Within DFT-r2SCAN, Sr3Ag2Au3 (Cmcm) is found to have a hyperbolic spectral bandwidth Δ(ħω) of 0.00 eV and an absorptive part ε2 of the interband dielectric function averaged from 800 to 2500 nm of 35. Within DFT-r2SCAN, Mg5CuZn (P4/mmm) is found to have a hyperbolic spectral bandwidth Δ(ħω) of 0.00 eV and an absorptive part ε2 of the interband dielectric function averaged from 800 to 2500 nm of 31. Within DFT-r2SCAN, Ca3YAl8 (R3m) is found to have a hyperbolic spectral bandwidth Δ(ħω) of 0.00 eV and an absorptive part ε2 of the interband dielectric function averaged from 800 to 2500 nm of 36. FeAgZn2 (P4/mmm) was studied in DFT-r2SCAN, where its hyperbolic spectral bandwidth Δ(ħω) equals 0.00 eV and its absorptive part ε2 of the interband dielectric function averaged from 800 to 2500 nm equals 40. Within DFT-r2SCAN, Ca2MgSn5 (Pbam) is found to have a hyperbolic spectral bandwidth Δ(ħω) of 0.00 eV and an absorptive part ε2 of the interband dielectric function averaged from 800 to 2500 nm of 73. AuGe3Te4 (Imm2) was studied in r2SCAN+rVV10, where its hyperbolic spectral bandwidth Δ(ħω) equals 0.00 eV and its absorptive part ε2 of the interband dielectric function averaged from 800 to 2500 nm equals 65. Within r2SCAN+rVV10, BaCu (R-3m) is found to have a hyperbolic spectral bandwidth Δ(ħω) of 0.00 eV and an absorptive part ε2 of the interband dielectric function averaged from 800 to 2500 nm of 26. CuSn (Pnma) was studied in DFT-r2SCAN, where its hyperbolic spectral bandwidth Δ(ħω) equals 0.00 eV and its absorptive part ε2 of the interband dielectric function averaged from 800 to 2500 nm equals 54. Within DFT-r2SCAN, YRhIn4Ga (P4/mmm) is found to have a hyperbolic spectral bandwidth Δ(ħω) of 0.00 eV and an absorptive part ε2 of the interband dielectric function averaged from 800 to 2500 nm of 33. AgZn2Al (R-3m) was studied in DFT-r2SCAN, where its hyperbolic spectral bandwidth Δ(ħω) equals 0.00 eV and its absorptive part ε2 of the interband dielectric function averaged from 800 to 2500 nm equals 60. Within DFT-r2SCAN, ZrAg2Zn3 (P4/mmm) is found to have a hyperbolic spectral bandwidth Δ(ħω) of 0.00 eV and an absorptive part ε2 of the interband dielectric function averaged from 800 to 2500 nm of 48. ZrNb2W (P4/mmm) was studied in DFT-r2SCAN, where its hyperbolic spectral bandwidth Δ(ħω) equals 0.00 eV and its absorptive part ε2 of the interband dielectric function averaged from 800 to 2500 nm equals 38. Within DFT-r2SCAN, NbMnB4 (P6/mmm) is found to have a hyperbolic spectral bandwidth Δ(ħω) of 0.00 eV and an absorptive part ε2 of the interband dielectric function averaged from 800 to 2500 nm of 24. Co3CrN4 (I-42m) was studied in DFT-r2SCAN, where its hyperbolic spectral bandwidth Δ(ħω) equals 0.00 eV and its absorptive part ε2 of the interband dielectric function averaged from 800 to 2500 nm equals 48. Within DFT-r2SCAN, LaPtCuGa2 (P4/nmm) is found to have a hyperbolic spectral bandwidth Δ(ħω) of 0.00 eV and an absorptive part ε2 of the interband dielectric function averaged from 800 to 2500 nm of 38. Within DFT-r2SCAN, Sr5Zn4Al (P4/mmm) is found to have a hyperbolic spectral bandwidth Δ(ħω) of 0.00 eV and an absorptive part ε2 of the interband dielectric function averaged from 800 to 2500 nm of 27.